Computed values

Hf2PdGa (P4/mmm) | r2SCAN | unscreened Drude plasma frequency ħω_p: 4.47 eV | lowest unscreened intraband plasma energy over electric-field directions: 3.85 eV | energy of the lowest-lying plasmon: 14.66 eV | localised surface plasmon Q factor (−ε_1/ε_2) for 633 nm light: 0.01 | solar energy absorption of an opaque layer: 42 % | luminous transmittance of a 10 nm thick film: 24 %
monoclinic Sr2SnO(PO4)2 (No. 15) | r2SCAN | E above hull: 0.0 meV/atom | crystal binding energy relative to isolated atoms: 5.58 eV/atom | density ρ: 4.68 g/cm^3 | spin-orbit-corrected formation energy per atom: -2.777 eV/atom
trigonal Ca2SnSe3 (No. 164) | r2SCAN+rVV10 shifted to the HSE06 gap | RI (long-wavelength limit): 2.77 | high-frequency relative permittivity: 7.67 | refractive index at 589 nm: 3.10 | long-wavelength refractive-index anisotropy: 0.016 | birefringence at 589 nm: 0.021 | direct absorption onset at α = 1 μm⁻¹: 2.30 eV
monoclinic LiSr2PuO6 (No. 14) | r2SCAN+U | E above hull: 0.0 meV/atom | density ρ: 6.41 g/cm^3